{"formula": "gas-phase dissociative ionization e⁻ + GeMeBr3 → GeMeBr2 + Br⁺ + 2 e⁻", "xc": "PBE0-D3(BJ)//ωB97X-D3(BJ)", "remark": "not checked against measurements", "thermochemical threshold energy at 0 K [eV]": 15.07}
{"formula": "gas-phase ion-pair formation e⁻ + In(NHMe) → In⁺ + NHMe⁻ + e⁻", "xc": "B2GP-PLYP-D3(BJ)//ωB97X-D3(BJ)", "remark": "not checked against measurements", "thermochemical threshold energy at 0 K [eV]": 8.12}